According to vdW-DF2, SiMe3Cl adsorbed on bare WC(0001), ending in W (coverage 1.14 per nm², intact) (remark: at best metastable, as a reacted form is lower in r2SCAN+rVV10) has a shortest bond from adsorbate Cl to surface W of 3.00 Å.